According to DFT (PBEsol), NbFeIrNi (Pmmm, orthorhombic) ((001) in-plane biaxial strain of -4.5%, no out-of-plane cell relaxation) has an electronic density of states near the Fermi level (within about 0.2 eV) of 0.803 states/eV per atom, a Fermi velocity averaged over the Fermi surface of 3.356 10⁵ m/s, a spin polarization near E_F of 2.59 %, a highest spin magnetic moment among all atomic sites of 0.718 Bohr magnetons, a magneto-crystalline anisotropy energy per atom (positive values indicate an easy axis) of 0.008 meV atom⁻¹ and a uniaxial magnetocrystalline anisotropy constant K_u (positive for easy axis) of 0.108 MJ/m³. According to r2SCAN meta-GGA, Gd2Mn2O7 (C2/m, monoclinic) has an electronic density of states near the Fermi level (within about 0.4 eV) of 0.223 states/eV per atom, a spin polarization near E_F of 100 % and a highest spin magnetic moment among all atomic sites of 6.781 Bohr magnetons. At the PET-MAD-S 1.6 (machine-learned potential) level, InAlB2P4 (P3m1, trigonal) (-1.5% equibiaxial strain in (0001)) shows an energy difference ΔE with respect to the unstrained lattice of 4.130 meV atom⁻¹ and a mean in-plane stress (negative in compression) of -2.628 GPa. At the rVV10 level, C10H10Cl2N2Pd (C2/m, monoclinic) shows a calculated minimum vertical band gap of 2.162 eV.